Simulation summary

With ωB97M-V/SMD//B3LYP-D4, we obtain for the first transition state in the aqueous cleavage of the Sn-O bond of SnF3-OSi(OH)3 (a cluster model of a silicate of Sn) by HF2⁻ (3 further explicit waters, etchant at 1 mol/L, a path on which the metal first binds the new group; at this point: Sn-F forms) a Wiberg bond order between the central Sn and the leaving O of 0.58, an IAO-derived charge of the tin center of 2.08 e, an IAO-derived partial atomic charge on the O being displaced of -1.03 e and a forming-bond Sn–F Wiberg index of 0.15.
With ωB97M-V/SMD//B3LYP-D4, we obtain for the third intermediate in the aqueous cleavage of the Sn-O bond of SnF3-OSi(OH)3 (a cluster model of a silicate of Sn) by HF2⁻ (3 further explicit waters, etchant at 1 mol/L, a path on which the metal first binds the new group; at this point: with the bond whole and a new group other than water on the metal) a Wiberg bond order between the central Sn and the leaving O of 0.37, an IAO-derived charge of the tin center of 2.14 e and an IAO-derived partial atomic charge on the O being displaced of -0.89 e.
Calculations on the first transition state in the aqueous cleavage of the Sn-O bond of Sn(OH)F2-OSn(OH)3 (a cluster model of SnO2) by H2O2 (keeping its O-O bond) (3 further explicit waters, etchant at 1 mol/L, a path on which the metal first binds the new group; at this point: Sn-O forms) with ωB97M-V/SMD//B3LYP-D4 yield a Wiberg bond order between the central Sn and the leaving O of 0.45, an IAO-derived charge of the tin center of 2.07 e, an IAO-derived partial atomic charge on the O being displaced of -0.85 e and a forming-bond Sn–O Wiberg index of 0.04.
Calculations on the first transition state in the aqueous cleavage of the Sn-O bond of Sn(OH)3-OSn(OH)2CH3 (a cluster model of a tin-oxo resist) by HF2⁻ (3 further explicit waters, etchant at 1 mol/L, a path on which the metal first binds the new group; at this point: Sn-F forms) with ωB97M-V/SMD//B3LYP-D4 yield a Wiberg bond order between the central Sn and the leaving O of 0.40, an IAO-derived charge of the tin center of 1.95 e, an IAO-derived partial atomic charge on the O being displaced of -0.86 e and a forming-bond Sn–F Wiberg index of 0.06.
Calculations on the first transition state in the aqueous cleavage of the Sn-O bond of Sn(OH)3-OGa(OH)2(H2O) (a cluster model of an oxide of In, Ga, Zn or Sn, such as IGZO or ITO) by HF2⁻ (3 further explicit waters, etchant at 1 mol/L, a path on which the metal first binds the new group; at this point: Sn-F forms and H transfer) with ωB97M-V/SMD//B3LYP-D4 yield a Wiberg bond order between the central Sn and the leaving O of 0.38, an IAO-derived charge of the tin center of 1.95 e, an IAO-derived partial atomic charge on the O being displaced of -0.85 e and a forming-bond Sn–F Wiberg index of 0.05.